Calculated properties

Q: What does ωB97M-V/SMD//B3LYP-D4 give for the aqueous cleavage of the Si-N bond of Si(SiH3)(NH2)2-NHSiH3 (a cluster model of silicon-rich nitride) by HF (3 extra explicit H2O, [etchant] = 1 M, associative alternative to the lowest pathway found) (remark: this method missed its lab check; ωB97M-V's Si-N barriers are far below those from measured etch rates)?
A: The effective activation Gibbs energy at 25 °C (maximum rise above the lowest preceding minimum, reactants included) is 74.5 kJ mol⁻¹.

Task: estimate the LC-ωPBE-D3(BJ)/SMD//B3LYP-D4 result for the silicon nitride wet-etch step in which water, aided by NH₃, cleaves the Si-N bond of the model cluster Si(NH₂)₃-N(SiH₃)₂ in aqueous solution (explicit solvation by 3 further H2O, 1 mol dm⁻³ etchant, by an associative mechanism) (remark: this method missed its lab check; ωB97M-V's Si-N barriers are far below those from measured etch rates).
Answer: effective activation Gibbs energy at 25 °C (maximum rise above the lowest preceding minimum, reactants included) 68.7 kJ mol⁻¹ and log₁₀(k_TST/s⁻¹) per bond (25 °C, [etchant] = 1 M) 0.8

Task: estimate the LC-ωPBE-D3(BJ)/SMD//B3LYP-D4 result for the aqueous cleavage of the Ge-Sn bond of Ge(OH)3-SnH3 (a cluster model of GeSn) by F⁻ (3 further explicit waters, etchant at 1 mol/L, an alternative to the lowest path found, associative path) (remark: this method missed its lab check).
Answer: effective activation Gibbs energy at 25 °C (maximum rise above the lowest preceding minimum, reactants included) 139.6 kJ mol⁻¹

Task: estimate the ωB97M-V/C-PCM//B3LYP-D4 result for NH₄⁺-assisted cleavage by F⁻ of the Si–O bond in a Si(OH)₃-OSiH₃ cluster representing SiO₂ in water (3 additional explicit water molecules, 1 M preassociated etchant, associative pathway) (remark: this method missed its lab check).
Answer: effective activation Gibbs energy at 25 °C (maximum rise above the lowest preceding minimum, reactants included) 59.1 kJ mol⁻¹ and per-bond log10 TST rate (rate in s⁻¹) for 1 M preassociated etchant at T = 25 °C 2.4

Task: estimate the ωB97M-V/C-PCM//B3LYP-D4 result for the aqueous oxidation of the Si-Si bond of SiH(GeH3)2-SiH3 (a cluster model of SiGe) by HO2⁻ (microsolvated by 3 additional H2O, c(etchant) = 1 mol/L, oxidation in multiple steps) (remark: this method missed its lab check).
Answer: effective activation Gibbs energy at 25 °C (maximum rise above the lowest preceding minimum, reactants included) 51.2 kJ mol⁻¹ and log₁₀(k_TST/s⁻¹) per bond (25 °C, [etchant] = 1 M) 3.8

Q: What does DLPNO-CCSD(T)/CBS//B3LYP-D4 plus ωB97M-V/SMD solvation give for the aqueous cleavage of the Si-N bond of Si(NH2)2F-NHSiH3 (a cluster model of silicon nitride) by H3PO4 (no further explicit waters, etchant at 1 mol/L, associative path) (remark: this method missed its lab check; probably overstates the barrier, as another protonated group would leave first; ωB97M-V's Si-N barriers are far below those from measured etch rates)?
A: The Gibbs free energy barrier at 25 °C (largest rise from the reactants or any preceding minimum, including off-path minima) is 56.5 kJ mol⁻¹ and the log₁₀(k_TST/s⁻¹) per bond (25 °C, [etchant] = 1 M) is 2.9.

Q: What does ωB97M-V/SMD//B3LYP-D4 give for aqueous Si-O scission with HF as the etching species (Si(OH)F₂-OSi(OH)₃ cluster for SiO₂) (explicit solvation by 3 further H2O, 1 mol dm⁻³ etchant, by an associative mechanism) (remark: this method missed its lab check)?
A: The effective activation Gibbs energy at 25 °C (maximum rise above the lowest preceding minimum, reactants included) is 32.4 kJ mol⁻¹, the log₁₀(k_TST/s⁻¹) per bond (25 °C, [etchant] = 1 M) is 7.1 and the decimal logarithm of the second-order Eyring rate coefficient per bond in dm³ mol⁻¹ s⁻¹ at 25 °C and infinite dilution is 7.1.

Task: estimate the ωB97M-V/C-PCM//B3LYP-D4 result for the aqueous cleavage of the Si-O bond of Si(OSiH3)3-OH (a cluster model of SiO2) by HF with H3PO4 (3 further explicit waters, etchant at 1 mol/L, its parts already together, associative path) (remark: this method missed its lab check).
Answer: effective activation Gibbs energy at 25 °C (maximum rise above the lowest preceding minimum, reactants included) 64.4 kJ mol⁻¹ and per-bond log10 TST rate (rate in s⁻¹) for 1 M preassociated etchant at T = 25 °C 1.5

Task: estimate the r2SCAN-D4/SMD//B3LYP-D4 result for Si–C bond cleavage in the SiC or SiCO cluster model Si(OH)₃-CH₂SiH₃ by HF in aqueous solution (no further explicit waters, etchant at 1 mol/L, a second alternative to the lowest path found, dissociative path) (remark: this method missed its lab check).
Answer: effective activation Gibbs energy at 25 °C (maximum rise above the lowest preceding minimum, reactants included) 142.8 kJ mol⁻¹

Task: estimate the ωB97M-V/SMD//B3LYP-D4 result for the SiHF₂-SiH₃ + HO₂⁻ reaction in water (Si–Si bond oxidation, silicon cluster model) (microsolvated by 3 additional H2O, c(etchant) = 1 mol/L, oxidation in multiple steps) (remark: this method missed its lab check; another path, with a much lower barrier, may be taken instead).
Answer: effective activation Gibbs energy at 25 °C (maximum rise above the lowest preceding minimum, reactants included) 36.3 kJ mol⁻¹ and log₁₀(k_TST/s⁻¹) per bond (25 °C, [etchant] = 1 M) 6.4

Task: estimate the r2SCAN-D4/SMD//B3LYP-D4 result for aqueous In-N scission with HCl as the etching species (In(OH)₂(H₂O)-NHIn(OH)₂(H₂O) cluster for InN) (reactants plus 3 explicit H2O, preformed etchant complex conc. 1 M, incoming group attaches to the metal first) (remark: this method missed its lab check; the metal has fewer neighbors than in many solids, so may react far more easily than its film; the metal may hold too few waters; ωB97M-V's barriers on metals are below measured ones; forms with a further bridge, which can be much lower, were left out).
Answer: effective activation Gibbs energy at 25 °C (maximum rise above the lowest preceding minimum, reactants included) 56.4 kJ mol⁻¹ and per-bond log10 TST rate (rate in s⁻¹) for 1 M preassociated etchant at T = 25 °C 2.9

Task: estimate the LC-ωPBE-D3(BJ)/SMD//B3LYP-D4 result for F⁻ attack on a SiH(GeH₃)₂-GeH₃ cluster representing SiGe with Si–Ge bond rupture in aqueous medium (explicit solvation by 3 further H2O, 1 mol dm⁻³ etchant, by an associative mechanism) (remark: this method missed its lab check; ωB97M-V's barriers for Ge and SiGe are far above those from measured etch rates).
Answer: effective activation Gibbs energy at 25 °C (maximum rise above the lowest preceding minimum, reactants included) 112.6 kJ mol⁻¹ and log₁₀(k_TST/s⁻¹) per bond (25 °C, [etchant] = 1 M) -6.9

Task: estimate the ωB97M-V/SMD//B3LYP-D4 result for the aqueous cleavage of the Si-O bond of Si(OH)3-OSiH3 (a cluster model of SiO2) by HF2⁻ (no further explicit waters, etchant at 1 mol/L, associative path) (remark: this method missed its lab check; with so few waters the separated reactants lie too high, so the etchant seems too reactive).
Answer: effective activation Gibbs energy at 25 °C (maximum rise above the lowest preceding minimum, reactants included) 35.7 kJ mol⁻¹, log₁₀(k_TST/s⁻¹) per bond (25 °C, [etchant] = 1 M) 6.5 and decimal logarithm of the second-order Eyring rate coefficient per bond in dm³ mol⁻¹ s⁻¹ at 25 °C and infinite dilution 7.9

Q: What does LC-ωPBE-D3(BJ)/SMD//B3LYP-D4 give for the Si etch reaction in which OH⁻(aq) accompanied by N(CH₃)₄⁺(aq) cleaves the Si-Si bond of the model cluster SiH(SiH₃)₂-SiH₃ (3 additional explicit water molecules, 1 M preassociated etchant, associative pathway) (remark: this method missed its lab check)?
A: The effective activation Gibbs energy at 25 °C (maximum rise above the lowest preceding minimum, reactants included) is 72.5 kJ mol⁻¹ and the per-bond log10 TST rate (rate in s⁻¹) for 1 M preassociated etchant at T = 25 °C is 0.1.

Task: estimate the ωB97M-V/SMD//B3LYP-D4 result for the aqueous cleavage of the Si-O bond of SiH2(SiH3)-OH (a cluster model of silicon) by F⁻ (explicit solvation by 3 further H2O, 1 mol dm⁻³ etchant, by an associative mechanism) (remark: this method missed its lab check; rough, as its top isn't a saddle).
Answer: effective activation Gibbs energy at 25 °C (maximum rise above the lowest preceding minimum, reactants included) 83.0 kJ mol⁻¹, log₁₀(k_TST/s⁻¹) per bond (25 °C, [etchant] = 1 M) -1.7 and decimal logarithm of the second-order Eyring rate coefficient per bond in dm³ mol⁻¹ s⁻¹ at 25 °C and infinite dilution -1.7

Task: estimate the DLPNO-CCSD(T)/CBS//B3LYP-D4 plus ωB97M-V/SMD solvation result for Si–Cl bond cleavage in SiCl₂(OH)-Cl by H2O in aqueous solution (associative mechanism, in pure water, 3 extra water molecules treated explicitly) (remark: this method missed its lab check).
Answer: effective activation Gibbs energy at 25 °C (maximum rise above the lowest preceding minimum, reactants included) 39.2 kJ mol⁻¹ and log₁₀(k_TST/s⁻¹) per bond (pure H₂O, 25 °C) 5.9

Task: estimate the DLPNO-CCSD(T)/CBS//B3LYP-D4 plus ωB97M-V/SMD solvation result for the breaking of the silicon-silicon bond in SiH₂(SiH₃)-SiH₃ (a molecular model of silicon) by HCl under aqueous conditions (reactants plus 3 explicit H2O, preformed etchant complex conc. 1 M, direct non-adduct route) (remark: this method missed its lab check).
Answer: effective activation Gibbs energy at 25 °C (maximum rise above the lowest preceding minimum, reactants included) 135.2 kJ mol⁻¹ and per-bond log10 TST rate (rate in s⁻¹) for 1 M preassociated etchant at T = 25 °C -10.9

Q: What does r2SCAN-D4/SMD//B3LYP-D4 give for the aqueous oxidation of the Si-Si bond of SiH(OH)-SiH2 in the ring SiH(OH)(SiH2)4 (a cluster model of amorphous silicon) by HO2⁻ (microsolvated by 3 additional H2O, c(etchant) = 1 mol/L, oxidation in multiple steps) (remark: this method missed its lab check)?
A: The effective activation Gibbs energy at 25 °C (maximum rise above the lowest preceding minimum, reactants included) is 29.6 kJ mol⁻¹ and the log₁₀(k_TST/s⁻¹) per bond (25 °C, [etchant] = 1 M) is 7.6.

Q: What does ωB97M-V/SMD//B3LYP-D4 give for cleavage of the Si–O bond in Si(CH₃)(OH)₂-OSi(OH)₃, a molecular model of low-k organosilicate glass, by the HF₂⁻ ion in water (3 extra explicit H2O, [etchant] = 1 M, associative alternative to the lowest pathway found) (remark: this method missed its lab check)?
A: The effective activation Gibbs energy at 25 °C (maximum rise above the lowest preceding minimum, reactants included) is 53.6 kJ mol⁻¹.

Q: What does r2SCAN-D4/SMD//B3LYP-D4 give for the aqueous cleavage of the Si-N bond of Si(NHSiH3)2(OH)-NHSiH3 (a cluster model of silicon nitride) by NH2OH (by its O) (3 further explicit waters, etchant at 1 mol/L, associative path) (remark: this method missed its lab check; ωB97M-V's Si-N barriers are far below those from measured etch rates)?
A: The effective activation Gibbs energy at 25 °C (maximum rise above the lowest preceding minimum, reactants included) is 52.2 kJ mol⁻¹ and the log₁₀(k_TST/s⁻¹) per bond (25 °C, [etchant] = 1 M) is 3.7.

Task: estimate the PBE0-D3(BJ)/SMD//B3LYP-D4 result for the aqueous cleavage of the Si-O bond of Si(OSiH3)3-OH (a cluster model of SiO2) by NH2OH (by its O) (3 further explicit waters, etchant at 1 mol/L, associative path) (remark: this method missed its lab check).
Answer: effective activation Gibbs energy at 25 °C (maximum rise above the lowest preceding minimum, reactants included) 82.5 kJ mol⁻¹ and log₁₀(k_TST/s⁻¹) per bond (25 °C, [etchant] = 1 M) -1.7

Task: estimate the ωB97M-V/C-PCM//B3LYP-D4 result for the aqueous cleavage of the Si-N bond of SiF2-NH in the ring SiF2NH(SiH2NH)2 (a cluster model of silicon nitride) by OH⁻ (3 further explicit waters, etchant at 1 mol/L, an alternative to the lowest path found, associative path) (remark: this method missed its lab check; ωB97M-V's Si-N barriers are far below those from measured etch rates).
Answer: effective activation Gibbs energy at 25 °C (maximum rise above the lowest preceding minimum, reactants included) 50.6 kJ mol⁻¹

Q: What does r2SCAN-D4/SMD//B3LYP-D4 give for the aqueous cleavage of the Si-N bond of Si(NH2)-NH at a corner of the cage Si4(NH)6, whose other corners bear H (a cluster model of silicon nitride) by water (in pure water, 3 extra waters treated explicitly, direct reaction without adduct formation, not the most favorable pathway found) (remark: this method missed its lab check; ωB97M-V's Si-N barriers are far below those from measured etch rates)?
A: The effective activation Gibbs energy at 25 °C (maximum rise above the lowest preceding minimum, reactants included) is 74.6 kJ mol⁻¹.

Q: What does ωB97M-V/SMD//B3LYP-D4 give for the H₂O₂-induced oxidation in water of the Ge–Si linkage in a GeH₃–SiH₃ cluster representing SiGe (microsolvated by 3 additional H2O, c(etchant) = 1 mol/L, oxidation in multiple steps) (remark: this method missed its lab check; ωB97M-V's barriers for Ge and SiGe are far above those from measured etch rates)?
A: The effective activation Gibbs energy at 25 °C (maximum rise above the lowest preceding minimum, reactants included) is 137.8 kJ mol⁻¹, the log₁₀(k_TST/s⁻¹) per bond (25 °C, [etchant] = 1 M) is -11.3 and the decimal logarithm of the second-order Eyring rate coefficient per bond in dm³ mol⁻¹ s⁻¹ at 25 °C and infinite dilution is -11.3.